DFT results

Crystal	Space group	System	Functional	Remark	Result
InGaZnO₄	P2/m, no. 10	O self-interstitial complexed with a Mg-for-Zn substitution, row-ordered Ga/Zn, charge state +1, S = 1/2, approximate Cs symmetry	r²SCAN on HSE06 geometries	-	integrated spin density summed over all Ga sites 0.00 electrons; integrated spin density summed over all In sites -0.01 electrons; integrated spin density summed over all Mg sites 0.00 electrons; integrated spin density summed over all O sites 1.01 electrons; integrated spin density summed over all Zn sites 0.00 electrons
low-cristobalite SiO₂(101) with 4.9 single silanol groups per square nanometre	-	reaction O-WF5* + NH3 → O-WF4(NH2)* + HF (co-reactant's ligand exchange; following O-H* + WF6 → O-WF5* + HF; the grafted W is bonded to one O of the surface), in-plane supercell area 1.63 nm²	ωB97M-V//r²SCAN+rVV10	r2SCAN+rVV10 missed its lab check on barriers; a higher saddle may lie on the way; a lower path may exist; other bonds change too	maximum uphill energy along the full pathway through desorption, from any state to any later one 1.26 eV